{"compound": "LaPd₃Si₂", "space_group": "C2/m, no. 12", "method": "DFT (r2SCAN)", "nearest neighbours (Pd–Si) [Å]": 2.38, "nearest neighbours (La–Si) [Å]": 3.13}
{"compound": "Pb(N₃)Br", "space_group": "Pnma, no. 62", "method": "DFT (r2SCAN)", "nearest neighbours (N–N) [Å]": 1.15, "nearest neighbours (Pb–N) [Å]": 2.65, "nearest neighbours (Pb–Br) [Å]": 3.01}
{"compound": "Ti₂Pd₃Sb", "space_group": "C2/m, no. 12", "method": "DFT (r2SCAN)", "nearest neighbours (Ti–Pd) [Å]": 2.68, "nearest neighbours (Pd–Sb) [Å]": 2.81}
{"compound": "C12H15O2S4Sb", "space_group": "P-1", "method": "r²SCAN+rVV10", "nearest neighbours (H–C) [Å]": 1.08, "nearest neighbours (C–O) [Å]": 1.31, "nearest neighbours (C–C) [Å]": 1.39, "nearest neighbours (C–S) [Å]": 1.66, "nearest neighbours (Sb–C) [Å]": 2.17}
{"compound": "CaEuAu₂Bi₂", "space_group": "P3m1, no. 156", "method": "r²SCAN+rVV10", "nearest neighbours (Au–Bi) [Å]": 2.86, "nearest neighbours (Ca–Au) [Å]": 3.10, "nearest neighbours (Eu–Au) [Å]": 3.18}
{"compound": "SrCaCuAu", "space_group": "Amm2, no. 38", "method": "DFT (r2SCAN)", "nearest neighbours (Cu–Au) [Å]": 2.64, "nearest neighbours (Ca–Au) [Å]": 3.09, "nearest neighbours (Sr–Cu) [Å]": 3.17}
{"compound": "Cs₂NaOs₃O₁₂", "space_group": "R3̄m, no. 166", "method": "DFT (r2SCAN)", "nearest neighbours (Os–O) [Å]": 1.77, "nearest neighbours (Na–O) [Å]": 2.27, "nearest neighbours (Cs–O) [Å]": 3.24}
{"compound": "HfCuAu", "space_group": "P4/mmm", "method": "DFT (r2SCAN)", "nearest neighbours (Cu–Au) [Å]": 2.76, "nearest neighbours (Hf–Au) [Å]": 2.76}
{"compound": "Ca₂Pd₄InGe₃", "space_group": "P4̄m2, no. 115", "method": "DFT (r2SCAN)", "nearest neighbours (Pd–Ge) [Å]": 2.44, "nearest neighbours (Pd–In) [Å]": 2.66, "nearest neighbours (Ca–Pd) [Å]": 3.24}
{"compound": "Ba2Ag5In5", "space_group": "Pmmm", "method": "DFT (r2SCAN)", "nearest neighbours (Ag–In) [Å]": 2.88, "nearest neighbours (In–In) [Å]": 3.06, "nearest neighbours (Ba–In) [Å]": 3.45}
{"compound": "CaScAu₂Ga₂", "space_group": "P3̄m1, no. 164", "method": "DFT (r2SCAN)", "nearest neighbours (Au–Ga) [Å]": 2.58, "nearest neighbours (Sc–Au) [Å]": 2.96, "nearest neighbours (Ca–Ga) [Å]": 3.29}
{"compound": "SrAu₁₁Ge", "space_group": "C2/m, no. 12", "method": "DFT (r2SCAN)", "nearest neighbours (Au–Ge) [Å]": 2.55, "nearest neighbours (Au–Au) [Å]": 2.75, "nearest neighbours (Sr–Au) [Å]": 3.41}
{"compound": "La₃Rh₄Zn₇", "space_group": "C2/m, no. 12", "method": "DFT (r2SCAN)", "nearest neighbours (Rh–Zn) [Å]": 2.49, "nearest neighbours (Zn–Zn) [Å]": 2.62, "nearest neighbours (La–Rh) [Å]": 2.85}
{"compound": "Na4Y3NpSe8", "space_group": "R-3m", "method": "r²SCAN+rVV10", "nearest neighbours (Y–Se) [Å]": 2.87, "nearest neighbours (Np–Se) [Å]": 2.92, "nearest neighbours (Na–Se) [Å]": 2.97}
{"compound": "Mn₃Ni", "space_group": "P6₃/mmc, no. 194", "method": "DFT (r2SCAN)", "nearest neighbours (Mn–Mn) [Å]": 2.57, "nearest neighbours (Mn–Ni) [Å]": 2.62}
{"compound": "Sc₄Ga₃Ge", "space_group": "Pmm2, no. 25", "method": "DFT (r2SCAN)", "nearest neighbours (Ga–Ga) [Å]": 2.53, "nearest neighbours (Ga–Ge) [Å]": 2.55, "nearest neighbours (Sc–Ge) [Å]": 2.82, "nearest neighbours (Sc–Ga) [Å]": 2.83}
{"compound": "SrAuIn₆", "space_group": "P4/mmm, no. 123", "method": "DFT (r2SCAN)", "nearest neighbours (In–In) [Å]": 2.76, "nearest neighbours (Au–In) [Å]": 2.88, "nearest neighbours (Sr–In) [Å]": 3.70}
{"compound": "Pd₄Cu₅", "space_group": "I4/mmm, no. 139", "method": "DFT (r2SCAN)", "nearest neighbours (Cu–Cu) [Å]": 2.57, "nearest neighbours (Pd–Cu) [Å]": 2.62}
{"compound": "Ru₂GaGe", "space_group": "P4/mmm, no. 123", "method": "DFT (r2SCAN)", "nearest neighbours (Ru–Ga) [Å]": 2.60, "nearest neighbours (Ru–Ge) [Å]": 2.60}
{"compound": "PrCo₃Ga₂", "space_group": "P6/mmm, no. 191", "method": "DFT (r2SCAN)", "nearest neighbours (Co–Co) [Å]": 2.47, "nearest neighbours (Co–Ga) [Å]": 2.48, "nearest neighbours (Pr–Co) [Å]": 2.84}
{"compound": "CrMoS₄", "space_group": "P6̄m2, no. 187", "method": "r²SCAN+rVV10", "nearest neighbours (Cr–S) [Å]": 2.32, "nearest neighbours (Mo–S) [Å]": 2.40}
{"compound": "Zr₄NbIn₃", "space_group": "I4/mcm, no. 140", "method": "DFT (r2SCAN)", "nearest neighbours (In–In) [Å]": 2.77, "nearest neighbours (Nb–Nb) [Å]": 2.77, "nearest neighbours (Nb–In) [Å]": 2.93, "nearest neighbours (Zr–In) [Å]": 2.98}
{"compound": "rhodium vanadate", "space_group": "Cmcm, no. 63", "method": "DFT (r2SCAN)", "nearest neighbours (V–O) [Å]": 1.66, "nearest neighbours (Rh–O) [Å]": 1.98}
{"compound": "Ti₄Mn₃Co", "space_group": "Pmmm, no. 47", "method": "DFT (r2SCAN)", "nearest neighbours (Ti–Co) [Å]": 2.58, "nearest neighbours (Ti–Mn) [Å]": 2.59}
{"compound": "Ti₂Ni₂IrPtAl₂", "space_group": "P4̄m2, no. 115", "method": "DFT (r2SCAN)", "nearest neighbours (Ti–Ir) [Å]": 2.60, "nearest neighbours (Ti–Ni) [Å]": 2.60, "nearest neighbours (Ni–Al) [Å]": 2.61, "nearest neighbours (Pt–Al) [Å]": 2.62}
{"compound": "Tl₃F₄", "space_group": "R3̄m, no. 166", "method": "DFT (r2SCAN)", "nearest neighbours (Tl–F) [Å]": 2.19}
{"compound": "AgMn₂Cl₈", "space_group": "P1̄, no. 2", "method": "r²SCAN+U+rVV10", "nearest neighbours (Mn–Cl) [Å]": 2.19, "nearest neighbours (Ag–Cl) [Å]": 2.46}
{"compound": "CaCo₁₂B₆", "space_group": "R3̄m, no. 166", "method": "DFT (r2SCAN)", "nearest neighbours (Co–B) [Å]": 2.02, "nearest neighbours (Ca–B) [Å]": 3.01}
{"compound": "KEu(SO₄)₂", "space_group": "P1̄, no. 2", "method": "DFT (r2SCAN)", "nearest neighbours (S–O) [Å]": 1.47, "nearest neighbours (Eu–O) [Å]": 2.35, "nearest neighbours (K–O) [Å]": 2.65}
{"compound": "CeCdSn2", "space_group": "P4/mmm", "method": "DFT (r2SCAN)", "nearest neighbours (Cd–Sn) [Å]": 3.28, "nearest neighbours (Ce–Sn) [Å]": 3.28}
{"compound": "MgInSn₂Se₅", "space_group": "Cmc2₁, no. 36", "method": "r²SCAN+rVV10", "nearest neighbours (In–Se) [Å]": 2.53, "nearest neighbours (Sn–Se) [Å]": 2.63, "nearest neighbours (Mg–Se) [Å]": 2.74}
{"compound": "La4Ru2In", "space_group": "P1", "method": "DFT (r2SCAN)", "nearest neighbours (La–Ru) [Å]": 2.36, "nearest neighbours (Ru–In) [Å]": 2.80}